Computed values

Task: estimate the HSE06 result for delafossite silver gallate (R-3m) (remark: doubtful).
Answer: hole effective mass (harmonic mean over directions) 0.691 m_0

Task: estimate the HSE06+D3 result for SnSeS (P3m1) ((2+2) SL).
Answer: hole effective mass (harmonic mean over directions) 1.337 m_0

Task: estimate the r2SCAN result for YLuNb2O8 (C2) ((1+1) SL).
Answer: hole effective mass (harmonic mean over directions) 1.813 m_0

Q: What does PBEsol give for Rb2K2AgAuP2 (C2) (1 + 1 superlattice) (remark: doubtful: two programs disagree under PBEsol)?
A: The hole effective mass (harmonic mean over directions) is 1.940 m_0.

Q: What does HSE06 give for cubic perovskite YAlO3 (Pm-3m)?
A: The hole effective mass (harmonic mean over directions) is 0.732 m_0 and the median optical transition energy is 11.11 eV.

Task: estimate the PBEsol result for CsKCeI5Br (Cm) ((1+1) SL).
Answer: hole effective mass (harmonic mean over directions) 1.195 m_0

Task: estimate the PBEsol result for Mg2SnSiN4 (Pm) (2 + 2 superlattice) (remark: doubtful).
Answer: hole effective mass (harmonic mean over directions) 0.945 m_0

Task: estimate the BLYP result for ReGaSi (P4/nmm) (remark: doubtful: the gap is so narrow that the bands may be inverted).
Answer: hole effective mass (harmonic mean over directions) 0.267 m_0

Q: What does SCAN+rVV10 give for Sr3MgSe2S2 (P4mm) ((4+4) SL)?
A: The hole effective mass (harmonic mean over directions) is 0.592 m_0.

Q: What does r2SCAN+rVV10 give for PbSnTeSe (Cm)?
A: The hole effective mass (harmonic mean over directions) is 0.205 m_0.

Task: estimate the rev-vdW-DF2 result for ZrPtSSe3 (Cm).
Answer: hole effective mass (harmonic mean over directions) 0.769 m_0

Q: What does LDA give for SnPbSb2O4Cl2 (Amm2)?
A: The hole effective mass (harmonic mean over directions) is 0.985 m_0.